## first transition state in the aqueous cleavage of the Si-H bond of SiH(GeH3)(OH)-H (a cluster model of SiGe) by water, 3 further explicit waters, in pure water, associative path; at this point: Si-O forms and 2 H transfers
ωB97M-V/SMD//B3LYP-D4 results
Wiberg bond index (WBI) for the Si-H bond to the departing group: 0.86
IAO-derived charge of the silicon center: 1.09 e
intrinsic atomic orbital (IAO) charge of the departing hydrogen: -0.20 e
Si-O Wiberg bond order (forming bond): 0.50

## vacant O site near the boundary between HfO$_2$ and GaAs(110), 0.8 Å into the amorphous HfO2 from interface 1, the upper (110) face of GaAs against HfO2, at a site bonded to 1 Ga + 2 Hf
HISS results
remark: one site in one model; one charge is only metastable; a lower structure may be missing; the same calculation in HSE06 missed its lab check
+2/+1 CTL relative to the GaAs VBM: -0.03 eV
+2/0 CTL relative to the GaAs VBM: -0.08 eV

## interstitial Sr solute atom in amorphous Si:H with c_H = 10 at.%, charge q = +2, average of all cells
PBEsol on r2SCAN geometries results
remark: not checked against measurements; a learned potential made the glass; a lower path may be missing; a saddle is unconfirmed
migration barrier over 10 Å from the lowest-energy site: 2.57 eV

## Cl-Si(111) with one Si-Cl bond on each topmost Si atom, recoil ejection of Si from the surface, outward kick perpendicular to the surface on the Si atom (4 Si-Si surface bonds, 2.83 Å below the top atom), 1.15 nm² supercell at 0 K
r2SCAN molecular dynamics results
remark: not checked against measurements
estimated outward translational energy of the desorbed Si atom after a recoil of 14.1 eV: 0.47 eV
estimated outward translational energy of the desorbed Si atom after a recoil of 14.93 eV: 1.14 eV
estimated outward translational energy of the desorbed Si atom after a recoil of 16 eV: 2.18 eV

## MgZnO2 (Pmc21) with Al on 3.12% of the Mg sites (6.6×10²⁰ cm⁻³), ordered alloy, periodic array of neutral dopants, at the undoped r2SCAN lattice, no spin-orbit coupling
TASK on r2SCAN geometries results
remark: not checked against measurements
rms electron–defect scattering matrix element of the dopant multiplied by supercell volume Ω, for q = 0.56 Å⁻¹ at 0.78 eV from the conduction band edge: 70 eV Å³

## GaN, niobium atom occupying a gallium lattice site (NbGa), charge-state-specific ground-state geometry
DFT-r2SCAN results
remark: not checked against measurements
defect relaxation volume in charge state +2 at E$_F$ = E$_{VBM}$: 7.1 Å^3
V$_{rel}$ (q = +2, E$_F$ = CBM): 18.5 Å^3
change in formation energy per unit tensile biaxial strain in the (001) plane for charge state +2 with the Fermi level at the valence band maximum: -221 meV/%
first derivative of the defect formation energy with respect to tensile strain, [100] uniaxial stress, q = +2, Fermi level pinned at the top of the valence band: -75 meV/%

## 2H-MoS2 (P63/mmc), Ta on Mo's site next to a vacancy of S, 2H polytype, at the measured lattice, charge -1, atom: Ta with 5 S at 2.41 to 2.43 Å and 2 Mo at 3.08 Å, part of the defect
HSE06 ΔSCF on r2SCAN geometries results
remark: such values missed their lab check, which had only other elements; the frozen core may make Ta's shifts 10 to 20% too large
Ta 4f core-level shift with respect to Ta_Mo in the -1 charge state: 0.08 eV

## monoclinic HfO$_2$ (P2$_1$/c, No. 14), bromine atom occupying an oxygen lattice site (BrO), net charge -1, at the O lattice position having 3 Hf atoms 2.04 to 2.14 Å away
DFT-r2SCAN results
remark: such values missed their lab check
initial-state O 1s core-level binding energy shift relative to the pristine crystal for an atom 2.6 Å from the defect center: -0.39 eV
oxygen 1s initial-state core-level shift (CLS) in binding energy with respect to the pristine crystal, for the one atom with the lower value among 2 inequivalent types 2.7 Å from the center of the defect: -0.31 eV
O 1s BE shift vs. defect-free bulk in the initial-state approximation (single atom 2.7 Å from the defect centre, higher-valued of 2 environments at this distance): -0.01 eV
initial-state O 1s core-level binding energy shift relative to pristine bulk for an atom 2.9 Å from the defect center (3rd highest value among 3 inequivalent site types at that distance): -0.36 eV
initial-state O 1s core-level binding energy shift relative to the pristine crystal for an atom 2.9 Å from the defect center (2nd highest value among 3 inequivalent site types at that distance): -0.10 eV
initial-state O 1s core-level binding-energy shift relative to the perfect crystal (single atom 2.9 Å from the defect center, highest value among 3 inequivalent sites at that distance): 0.05 eV

## MgO, lithium atom occupying a magnesium lattice site (LiMg), charge 0, spin 1/2, about C4v symmetry, nucleus: Li with 6 O at 1.97 to 2.30 Å, part of the defect, 2.3 Å from the atom with the most spin
DFT-HSE06 results
remark: HSE06, which gave the structure, may spread the hole too far
smallest-magnitude principal component of the ⁷Li HFC tensor: -2.16 MHz
intermediate-magnitude principal value of the ⁷Li hyperfine tensor: -7.74 MHz
largest-magnitude principal value of the ⁷Li hyperfine tensor: -7.74 MHz

## amorphous GaZnO_x (Ga/Zn = 2/1), O atom (neighbours Ga at 1.90 Å (which has 5 O), Zn at 1.90 Å (4 O), Zn at 1.95 Å (4 O)), quenched, defect-free, sample ID 2, 1 eV broadening applied, energy calibrant: measured ZnO peak
r2SCAN with half a core hole results
remark: not checked against measurements; a learned potential made the glass
O K-edge absorption intensity at the top of peak 1 of 3 (as a cross section): 1.07 Mb
X-ray absorption cross-section σ at the 2nd of 3 O K-edge peaks: 0.90 Mb
σ$_{abs}$ at the 3rd of 3 O K-edge peaks: 0.45 Mb

## gas-phase dissociative ionization e⁻ + Ti(OMe)4(SMe2) → Ti(OMe)3(SMe2) + OCH3⁺ (rearranged) + 2 e⁻
ωB97M-V//ωB97X-D3(BJ) results
remark: not checked against measurements
0 K thermochemical limit for the reaction: 10.93 eV

## vacant Ga site near the interface of pseudomorphic Al$_{0.5}$Ga$_{0.5}$N on GaN(0001), 1.6 Å inside GaN from its N-polar (000$\bar{1}$) interface with Al$_{0.5}$Ga$_{0.5}$N (interface 2), bonded to 4 N
DFT-HSE06 results
remark: one site in one model; a metastable level; a broken-symmetry spin state; this method missed its lab check
vertical charge transition level above the GaN VBM (charge +1 → 0): 1.07 eV
Franck-Condon relaxation energy in charge state 0 after the vertical transition from +1: 0.38 eV
vertical charge transition level above the GaN VBM (charge 0 → +1): 0.22 eV
Franck-Condon relaxation energy in charge state +1 after the vertical transition from 0: 0.48 eV
mass-weighted structural difference between the equilibrium geometries in charge states +1 and 0: 1.8 amu^½ Å

## polar Pca2₁ phase of HfO$_2$ with 6.25 cat.% Eu and compensating vacancies on 1.56% of O sites, zero pressure, single Hf$_{30}$Eu$_2$O$_{63}$ SQS realization, uniform (no nucleation or domain walls) switching through the tetragonal phase
r2SCAN+rVV10 results
remark: the tetragonal structure is distorted
mean anion–cation relative displacement: 0.536 angstrom
mean effective charge of an anion over its switching displacement: -1.94 e

## Ni interstitial in a-Ta$_3$N$_5$, +1 charge state, Fermi level at the middle of the gap, averaged over supercells using the most stable site in each
r2SCAN+rVV10 on r2SCAN geometries results
remark: not checked against measurements; a learned potential made the glass
E$_{sol}$ (ref. bulk Ni): -0.50 eV
solution energy with a gas-phase Ni atom as reference: -5.35 eV

## clean GaAs(110), Si atom (bonded to N and 3 C; one of 2 alike) of intact adsorbed SiMe3(NHSiMe3), at a coverage of 0.74/nm²
PBEsol ΔSCF on r2SCAN+rVV10 geometries results
remark: not checked against measurements
ΔBE(Si 2p3/2) relative to Si bonded to N and 3 C in gas-phase SiMe3(NHSiMe3): 0.22 eV

## zinc-blende SiGe, chromium interstitial (Cr$_\text{i}$), an ordered alloy, charge +1, spin 5/2, about Td symmetry, nucleus: Si with 4 Ge at 2.40 Å, 4.62 Å from the atom with the most spin, mean of 12 alike
DD-PBE0 on HSE06 geometries results
net unpaired spin inside the atomic Voronoi polyhedron: 0.009 electrons

## thulium-doped HfO$_2$, monoclinic P21/c polymorph, 6.25% cation-site substitution, 1.56% of O sites vacant as compensation, zero stress, one Hf$_{30}$Tm$_2$O$_{63}$ special quasirandom structure (SQS)
DFT-HSE06 results
remark: not checked against measurements
ε$_∞$ (mean): 4.21

## reaction Rh(EtCp)(chd)* → Rh(cyclo[C(CHCH3)CHCHCHCH])(chd)* + H* on Rh(111) precovered with 7.6 CO per nm², 1.57 nm² cell, chd: 1,3-cyclohexadiene
optB88-vdW//rev-vdW-DF2 results
remark: the same calculation in rev-vdW-DF2 missed its lab check on clean surfaces' barriers
activation energy (E$_a$) relative to the adsorbed reactant state: 0.58 eV
transition-state destabilization relative to the clean surface, both energies referenced to the gas (positive = less stable): -0.57 eV

## amorphous SrTiO3, reaction Ti-O + NH3 → Ti-NH2 + H-O of one molecule with one Ti-O bond, at one 1.77 Å bond picked for a low transition state, with the attacked Ti bonded to 5 O, and the leaving O to 1 Ti and 3 Sr at angles of 91°, 100° and 147° to the bond
r2SCAN+rVV10 results
remark: not checked against measurements; a learned potential made the glass; other bonds change too; the search is unsure in glasses with a metal
energy of the pre-reaction complex relative to the gas-phase molecule and the bare glass: 0.17 eV

## amorphous In-Zn oxide (In:Zn = 1:2), O atom (bonded to 2 In and 2 Zn at 2.02 to 2.08 Å), defect-free, quenched sample 6
LAK on r2SCAN geometries results
remark: such values missed their lab check; a learned potential made the glass
C_Q(¹⁷O): 2.23 MHz

## Al$_2$O$_3$/4H-SiC(0001) stack, Al atom (bonded to 2 O at 1.74 to 1.78 Å and 1 C at 1.90 Å; 2.9 Å from the defect's centre; 0.4 Å into the amorphous Al2O3 from the interface at the C face (000-1) of 4H-SiC) at an O vacancy (charge +2; 1.8 Å into the amorphous Al2O3 from the interface at the C face (000-1) of 4H-SiC) in a stack
HSE06 ΔSCF results
remark: atoms' shifts narrowly missed their lab check; one small model of the interface; includes a wider rearrangement of the stack; atoms move off their sites; the frozen core made Al's shifts 12% off in test molecules
Al 2p core-level shift with respect to the mean binding energy in the interior of a-Al$_2$O$_3$ without the defect: 0.20 eV

## one H atom on free-standing monolayer 1H-WS$_2$ with a double S vacancy spanning both faces at minimum separation, saddle-point configuration for penetration
r2SCAN+rVV10 results
maximum guest harmonic frequency in the rigid-sheet approximation: 1943 cm⁻¹
2nd highest guest harmonic frequency in the rigid-sheet approximation: 1769 cm⁻¹
guest-only harmonic frequency, 3rd highest mode (sheet fixed, imaginary shown negative): -836 cm⁻¹

## the product complex of the gas-phase ligand exchange InH(CH3)2 + BH3 → InH2(CH3) + BH2CH3, singlet
ωB97X-D3(BJ) results
d(B–C) for the bond formed by the reaction: 1.60 angstrom
MBO of the B–C bond that forms in the reaction: 1.15

## Ca- and Ta-codoped o-Hf$_{0.5}$Zr$_{0.5}$O$_2$ (Pca2₁), Ca at 6.25% and Ta at 12.5% of the cation sublattice, zero stress, one Hf$_{13}$Zr$_{13}$Ta$_4$Ca$_2$O$_{64}$ special quasirandom structure (SQS)
DFT-HSE06 results
remark: not checked against measurements
computed band gap (counting any defect levels): 5.16 eV